A15 Mo3Si in Pm-3n, no. 223, Pd_Si, 12.5% Pd by r²SCAN-L → N(E) within ~0.4 eV of E_F 0.492 states/eV per atom
barium magnesium aluminum germanide (Ba2Mg3AlGe4) in P-4m2, no. 115 by PBEsol → N(E) within ~0.4 eV of E_F 0.211 states/eV per atom